a learned potential run on non-crystalline As40Se45S15 finished: density = 3.937 g/cm³, number density = 33.72 atoms/nm³, mean coordination = 2.405
r2SCAN+rVV10 run on non-crystalline 69.3ZrO2-23.5Al2O3-7.2Ta2O5 (mol%) (remark: a learned potential made the glass) finished: density = 5.188 g/cm³, Young's modulus = 137 GPa, mean coordination of the cations = 5.78, mean bond length = 2.019 Å, formation energy = -3.42 eV/atom
r2SCAN+rVV10 run on non-crystalline As26Se43S31 (remark: a learned potential made the glass) finished: density = 3.706 g/cm³, Young's modulus = 13.5 GPa, mean coordination = 2.26, mean bond length = 2.327 Å, formation energy = 0.00850 eV/atom
r2SCAN+rVV10 run on amorphous Ge40Te42Se18 (remark: a learned potential made the glass) finished: density = 5.152 g/cm³, Young's modulus = 23.0 GPa, mean coordination = 2.82, mean bond length = 2.602 Å, formation energy = -0.00867 eV/atom
r2SCAN+rVV10 run on non-crystalline 60.9Ta2O5-13Sc2O3-26.1ZrO2 (mol%) (remark: a learned potential made the glass) finished: density = 7.032 g/cm³, Young's modulus = 108 GPa, mean coordination of the cations = 5.96, mean bond length = 2.023 Å, formation energy = -3.21 eV/atom
r2SCAN+rVV10 run on non-crystalline As32Ge24Te44 (remark: a learned potential made the glass) finished: density = 5.246 g/cm³, Young's modulus = 24.4 GPa, mean coordination = 2.81, mean bond length = 2.598 Å, formation energy = 0.0772 eV/atom
r2SCAN+rVV10 run on non-crystalline 61.3ZrO2-31.2MgO-7.5La2O3 (mol%) (remark: a learned potential made the glass) finished: density = 5.115 g/cm³, Young's modulus = 132 GPa, mean coordination of the cations = 6.07, mean bond length = 2.167 Å, formation energy = -3.51 eV/atom
r2SCAN+rVV10 run on non-crystalline 33.3Lu2O3-41.3HfO2-25.3ZrO2 (mol%) (remark: a learned potential made the glass) finished: density = 8.652 g/cm³, Young's modulus = 134 GPa, mean coordination of the cations = 6.23, mean bond length = 2.178 Å, formation energy = -3.75 eV/atom
r2SCAN+rVV10 run on non-crystalline 51TiO2-49SiO2 (mol%) (remark: a learned potential made the glass) finished: density = 2.929 g/cm³, Young's modulus = 74.8 GPa, mean coordination of the cations = 4.47, mean bond length = 1.752 Å, formation energy = -3.10 eV/atom
r2SCAN+rVV10 run on non-crystalline 59.5HfO2-12.5Al2O3-21.4SiO2-6.5Nb2O5 (mol%) (remark: a learned potential made the glass) finished: density = 6.498 g/cm³, Young's modulus = 124 GPa, mean coordination of the cations = 5.43, mean bond length = 1.973 Å, formation energy = -3.37 eV/atom
r2SCAN+rVV10 run on non-crystalline 61.3La2O3-29BaO-9.7HfO2 (mol%) (remark: a learned potential made the glass) finished: density = 6.190 g/cm³, Young's modulus = 68.1 GPa, mean coordination of the cations = 6.13, mean bond length = 2.471 Å, formation energy = -3.54 eV/atom
r2SCAN+rVV10 run on non-crystalline Sb45Se55 (remark: a learned potential made the glass) finished: density = 5.269 g/cm³, Young's modulus = 19.0 GPa, mean coordination = 2.57, mean bond length = 2.669 Å, formation energy = -0.155 eV/atom
r2SCAN+rVV10 run on non-crystalline 44.1HfO2-42.9TiO2-13Al2O3 (mol%) (remark: a learned potential made the glass) finished: density = 6.215 g/cm³, Young's modulus = 153 GPa, mean coordination of the cations = 5.76, mean bond length = 1.993 Å, formation energy = -3.46 eV/atom
r2SCAN run on amorphous Co61B30Si9 (remark: a learned potential made the glass) finished: density = 7.566 g/cm³, mean coordination = 11.6, mean bond length = 2.338 Å, formation energy = -0.0785 eV/atom
r2SCAN run on non-crystalline Zr80N20 (remark: a learned potential made the glass) finished: density = 6.435 g/cm³, formation energy = -0.607 eV/atom
r2SCAN run on non-crystalline W62N23Ni15 (remark: a learned potential made the glass) finished: density = 15.76 g/cm³, mean coordination = 10.4, mean bond length = 2.660 Å, formation energy = 0.116 eV/atom
r2SCAN+rVV10 run on non-crystalline 57.1ZrO2-28.6HfO2-14.3Y2O3 (mol%) (remark: a learned potential made the glass) finished: density = 6.461 g/cm³, Young's modulus = 135 GPa, mean coordination of the cations = 6.57, mean bond length = 2.177 Å, formation energy = -3.74 eV/atom
r2SCAN+rVV10 run on non-crystalline Si0.67Al0.24Y0.09O1.289N0.364 (remark: a learned potential made the glass) finished: density = 2.902 g/cm³, Young's modulus = 113 GPa, mean coordination of the cations = 4.22, mean bond length = 1.781 Å, formation energy = -2.61 eV/atom
r2SCAN+rVV10 run on non-crystalline Ga25Ge14Se61 (remark: a learned potential made the glass) finished: density = 4.677 g/cm³, Young's modulus = 31.4 GPa, mean coordination = 3.02, mean bond length = 2.426 Å, formation energy = -0.444 eV/atom
r2SCAN+rVV10 run on non-crystalline 63.9Al2O3-36.1HfO2 (mol%) (remark: a learned potential made the glass) finished: density = 4.892 g/cm³, Young's modulus = 151 GPa, mean coordination of the cations = 4.97, mean bond length = 1.891 Å, formation energy = -3.34 eV/atom
r2SCAN+rVV10 run on non-crystalline In18Te82 (remark: a learned potential made the glass) finished: density = 5.741 g/cm³, Young's modulus = 21.2 GPa, mean coordination = 2.77, mean bond length = 2.862 Å, formation energy = -0.0760 eV/atom
r2SCAN+rVV10 run on non-crystalline 44.3HfO2-24.7ZrO2-3.1La2O3-27.8TeO2 (mol%) (remark: a learned potential made the glass) finished: density = 6.927 g/cm³, Young's modulus = 93.2 GPa, mean coordination of the cations = 5.73, mean bond length = 2.107 Å, formation energy = -2.99 eV/atom
r2SCAN+rVV10 run on non-crystalline 63.9Ta2O5-36.1HfO2 (mol%) (remark: a learned potential made the glass) finished: density = 7.888 g/cm³, Young's modulus = 100 GPa, mean coordination of the cations = 5.82, mean bond length = 1.994 Å, formation energy = -3.16 eV/atom
r2SCAN+rVV10 run on amorphous Hf73Y19Ti8 oxide (remark: a learned potential made the glass) finished: density = 8.311 g/cm³, Young's modulus = 143 GPa, mean coordination of the cations = 6.41, mean bond length = 2.137 Å, formation energy = -3.73 eV/atom